{"formula": "Ta2NbRu2Cu", "sg": "P4mm", "case": "(110) facet, 6.4 Å film", "xc": "r2SCAN", "work function [eV]": 4.41}